Simulation summary

Calculations on an O atom (bonded to 1 In, 2 Ga and 1 Zn; 3.75 Å from the defect) at an O vacancy holding one H (charge -1; as H on metal; the missing O was bonded to 2 In and 1 Zn; nearest metals In at 2.0 Å, In at 2.1 Å, Zn at 2.7 Å, Zn at 3.5 Å and In at 3.6 Å) in low-density a-InGaZnO4 (ρ = 5.53 g/cm³) with HSE06 on r2SCAN geometries (remark: such values missed their lab check; a learned potential made the glass; it may ionize in a larger cell; metals trap two of the electrons, and in HSE06 such forms are almost never as stable as charge +1) yield a ¹⁷O QCC (C_Q) of 4.89 MHz. With r2SCAN+rVV10, we obtain for the reaction OH* + Si(nBu)(OH)3 → C4H11O3Si* + H2O (Si(nBu)(OH)3 = butyltrihydroxysilane) on a-SiO2 with a surface OH coverage of 4.1 per nm² (1.45 nm² supercell) (remark: this method missed its lab check on barriers; one patch of a glass that a learned potential made; the adsorbed and transition states count from slightly different forms of the surface; the reference surface relaxed to a lower form; the slab has a lower form) an E_a from the adsorbed state of 1.33 eV.